Simulation summary

Task: estimate the DFT (r2SCAN) result for the (332) facet of Hf4IrNi [#97].
Answer: work function 4.0 eV

Q: What does optB86b-vdW give for Li3In2 [R-3m]?
A: The magnetic moment is 0.0 μB per atom.

Q: What does DFT (r2SCAN) give for pyroxene-type BiGaO3?
A: The lattice thermal conductivity along a at 300 K by the Boltzmann equation in r2SCAN is 4.00 W/(m K), the lattice thermal conductivity along b at 300 K by the Boltzmann equation in r2SCAN is 3.07 W/(m K), the lattice thermal conductivity along c at 300 K by the Boltzmann equation in r2SCAN is 1.88 W/(m K), the free path beyond which half of the heat is carried at 300 K by the Boltzmann equation in r2SCAN is 12.7 nm, the mean lattice thermal conductivity with one isotope of each element at 300 K by the Boltzmann equation in r2SCAN is 2.99 W/(m K) and the share of the heat-carrying phonons' scattering that is by four-phonon collisions at 300 K by the Boltzmann equation in r2SCAN is 12.5 %.

Task: estimate the r2SCAN, from the Fermi surface result for HfP4Ru6 [#187].
Answer: mean plasma frequency 2.86 eV